Simulation summary

Compound, Symmetry, System, Functional, Result
vanadium iron bismuth antimonide (V4Fe4Bi3Sb), P-43m, -, r2SCAN meta-GGA, bulk modulus 158 GPa
Cu3Ni intermetallic, Pm-3m, -, MACE-MPA-0 (machine-learned potential), volume 11.7 Å³/atom
VAu4 intermetallic, I4/m, "(1 1 0)-oriented surface, 13.8 Å slab", DFT (PBEsol), density of states within about 0.2 eV of the Fermi level 1.002 states/eV per atom; spin polarisation near the Fermi level 64.01 %; largest spin moment on one atom 2.401 μB
ordered W0.5Mo0.5Al5, P312, -, DFT (PBE), density of states within about 0.4 eV of the Fermi level 0.189 states/eV per atom
ordered In0.25Ga0.75As0.5Sb0.5, Pm, -, PET-OMAD-S (machine-learned potential), volume 26.9 Å³/atom
platinum zinc phosphide (Pt5ZnP), P4/mmm, "C substituting for P, 1-in-4 replacement", DFT (PBE), lattice constant c 6.993 Å; mean distance from the doped site to its 8 nearest neighbours 2.453 Å; change in volume per atom -0.401 %
magnesium zinc telluride (MgZn2Te3), P3m1, "(11-20)-oriented surface, 8.9 Å slab", HSE06 hybrid DFT, calculated band gap 2.76 eV
alpha-MgH2, P42/mnm, "(1 0 0)-oriented surface, 6.7 Å slab", r2SCAN+D3(BJ)-ATM, electron affinity 2.39 eV